{"compound": "single Ag atom on suspended pristine single-layer 1H-WSe2, 6% biaxial tension applied", "method": "RPBE on r²SCAN+rVV10 geometries", "remark": "the same calculation in r2SCAN+rVV10 missed its lab check; may not be converged", "binding strength at the deepest site, measured from the isolated atom (positive if bound) [eV]": -0.20, "penetration transition-state energy vs. free atom [eV]": 2.12}
{"compound": "one Re atom on defect-free freestanding single-layer 1H-TaS2", "method": "rev-vdW-DF2", "remark": "the same calculation in r2SCAN+rVV10 missed its lab check; a second code binds it more weakly", "binding strength at the deepest site, measured from the isolated atom (positive if bound) [eV]": 6.23, "penetration transition-state energy vs. free atom [eV]": -3.45}
{"compound": "Cu", "space_group": "Fm-3m", "system": "Ru-Ru pair (Ru on Cu's site), 108-site supercell", "method": "PBEsol on rescaled r²SCAN geometries", "remark": "the same calculation in r2SCAN missed its lab check on indium's pairs in Cu and Ag; the interaction reaches far, so further shells and periodic images may matter", "E_bind for the most energetically favourable geometry found (positive if bound) [eV]": 0.318}
{"compound": "Al", "space_group": "Fm-3m", "system": "H_i-N_i defect pair, 108-site supercell, 3.36 Å apart, sharing no host neighbours, H beside 4 Al, N beside 4 Al", "method": "RPBE on rescaled r²SCAN geometries", "remark": "not checked against measurements; takes r2SCAN's k-mesh correction, which is too large for this functional", "Eb (positive if bound) [eV]": 0.023}
{"compound": "one Mo atom on free-standing monolayer 1H-MoTe2 with one Mo vacancy", "method": "HSE06+rVV10 on r²SCAN+rVV10 geometries", "remark": "the same calculation in r2SCAN+rVV10 missed its lab check", "binding strength at the deepest site, measured from the isolated atom (positive if bound) [eV]": 10.08, "penetration transition-state energy vs. free atom [eV]": -3.10, "energy at the most stable site relative to an adatom on the pristine sheet [eV]": -8.91, "relative energy of the pass-through transition state (zero: adatom on pristine sheet) [eV]": -1.93}
{"compound": "one V atom on suspended graphene containing a single C vacancy", "method": "HSE06+rVV10 on r²SCAN+rVV10 geometries", "remark": "the same calculation in r2SCAN+rVV10 missed its lab check", "binding strength at the deepest site, measured from the isolated atom (positive if bound) [eV]": 6.78, "penetration transition-state energy vs. free atom [eV]": -3.50, "energy at the most stable site relative to an adatom on the pristine sheet [eV]": -6.02, "relative energy of the pass-through transition state (zero: adatom on pristine sheet) [eV]": -2.74}
{"compound": "one Ru adatom on freestanding monolayer h-BN with a single V_B, in-plane lattice expanded by 2% biaxially", "method": "rev-vdW-DF2 on r²SCAN+rVV10 geometries", "remark": "the same calculation in r2SCAN+rVV10 missed its lab check", "binding strength at the deepest site, measured from the isolated atom (positive if bound) [eV]": 9.39, "penetration transition-state energy vs. free atom [eV]": -7.82, "energy at the most stable site relative to an adatom on the pristine sheet [eV]": -8.06, "relative energy of the pass-through transition state (zero: adatom on pristine sheet) [eV]": -6.49}
{"compound": "Ir adatom on a free-standing 1H-MoS2 monolayer with a V_S2 column vacancy (top and bottom S of the same column missing)", "method": "HSE06+rVV10 on r²SCAN+rVV10 geometries", "remark": "the same calculation in r2SCAN+rVV10 missed its lab check", "binding strength at the deepest site, measured from the isolated atom (positive if bound) [eV]": 5.32, "penetration transition-state energy vs. free atom [eV]": -3.57, "energy at the most stable site relative to an adatom on the pristine sheet [eV]": -2.29, "relative energy of the pass-through transition state (zero: adatom on pristine sheet) [eV]": -0.55}